compound & space group & method & nearest neighbours (Si–O) [Å] & nearest neighbours (Mo–O) [Å] & nearest neighbours (Sr–O) [Å] \\
\hline
MoO₅SiSr & C2/c & r²SCAN+U & 1.64 & 1.91 & 2.46 \\